Computed values

crystal & case & method & maximum restoring force F$_{max}$ on Cl [eV/Å] & outward normal displacement of Cl at peak force [Å] & polar angle of the outgoing velocity as the Cl comes free [degrees] & parallel kinetic energy E$_{∥}$ of Cl on clearing the surface [eV] & lattice kinetic energy as the departing Cl atom clears the slab [eV] & largest slab-atom displacement at the moment the ejected Cl comes clear [Å] \\
\hline
Cl-terminated Si(100)-(2×1) (one Cl per dimer atom) & recoil ejection of Cl from the surface, single recoil event of 5.107 eV, outermost Cl knocked outward at 0° to the surface normal, 1 Cl-Si bond to the substrate, 1.18 nm² supercell at 0 K & r2SCAN molecular dynamics & 2.74 & 0.60 & 21 & 0.07 & 0.35 & 0.26 \\